| crystal | symmetry | system | functional | remark | highest optical phonon frequency at Γ [cm⁻¹] |
|---|---|---|---|---|---|
| InGaSTe2 | - | sheet | PET-OMAD-S (machine-learned potential) | without LO-TO splitting | 266 |
| NaSn2 | I4/mmm | on the lattice of NaIn2 | MACE-MPA-0 (machine-learned potential) | without LO-TO splitting | 138 |